Calculated properties

| Compound | Case | Method | Remark | Infrared intensity per cell for polarization perpendicular to the surface [km/mol] |
|---|---|---|---|---|
| α-cristobalite SiO2(101) with 4.9 single silanols per nm² | band of the rock of CH3 bonded to N (mixed with the bend of NH bonded to Hf and N; the lower in wavenumber of 2 such; one mode per cell) at the reacting site after the step O-HfCl3* + Me2NNH2 → O-HfCl2(NHNMe2)* + HCl (earlier: HfCl4 binds at O-H and loses Cl as HCl), 1.6 nm² cell | rev-vdW-DF2 | not checked against measurements; the product may have lower forms | 0.0 |